Simulation summary

The (211) surface of Bi3La4 (space group I-43d) (outermost layer half a plane of La, subsurface La and Bi) was studied in r2SCAN+rVV10, where its mean surface energy equals 0.95 J/m² and its mean tensile surface stress averaged over directions equals 0.4 N/m.
The (01-12) surface of Ca10Al6Ge9 (space group R-3m) (ending in Al over Ge, from the bulk band edges) was studied in HSE06, where its ionization potential equals 3.48 eV.
Within r2SCAN, the (001) surface of stannous phosphate (space group P21/c) (outermost layer Sn, subsurface O) is found to have a tensile surface stress averaged over directions of -0.1 N/m.
Within r2SCAN, the (101) surface of copper germanium sulfide (space group Imm2) (outermost layer 3 S, subsurface Ge) is found to have a work function of 6.19 eV.
A random solid solution of Cd0.364Zn0.636Se (space group P63mc) was studied in r2SCAN+rVV10, where its mean nearest neighbour distances (Cd–Se) equals 2.62 Å and its mean nearest neighbour distances (Zn–Se) equals 2.46 Å.
One barium and one iron atom with their lattice sites swapped in BaFe2OS2 (space group Pmmn) (charge: 0) was studied in r2SCAN (remark: ends as another defect, in which an exchanged atom lies far from the site that it was given), where its energy to exchange two nearby atoms equals 3.43 eV.
Within r2SCAN, the (010) surface of Al4Ba2CuIr (space group Amm2) (outermost layer Al4Ba2CuIr, subsurface Al4Ba2CuIr) is found to have an outer atoms move out from slab middle (Ir) of -0.19 Å, an outer atoms move out from slab middle (Al) of 0.01 Å and an outer atoms move out from slab middle (Cu) of -0.14 Å.
The (11-2) surface of Hf3O8Zr (space group P-1) (outermost layer 2 O, subsurface 2 O and 2 O, from the bulk band edges) was studied in HSE06, where its ionization potential equals 7.89 eV.